Computed values

Crystal	Case	Theory	Ru–H separation for the bond that undergoes scission in the reaction [Å]	Mayer bond index of the Ru-H bond that the reaction cleaves	Distance between the N and H atoms that become bonded in the reaction [Å]	Bond order (Mayer) of the N–H bond formed on going from reactants to products
pre-reaction complex for the gas-phase abstraction reaction RuH₂(PF₃)₄ + NH₂ → RuH(PF₃)₄ + NH₃	multiplicity = 2	ωB97X-D3(BJ)	1.63	0.82	2.67	0.00